Calculated properties

## rhombohedral PuCo2CsBr8 in R-3, no. 148
r2SCAN+U+rVV10 shifted to the HSE06 gap results
refractive index at 589 nm (across c): 1.83
refractive index at 589 nm (along c): 1.86

## trigonal copper ditelluride (CuTe2) in P-3m1, no. 164
r2SCAN+rVV10 results
states at Fermi level with spin-orbit coupling: 0.51 per eV per atom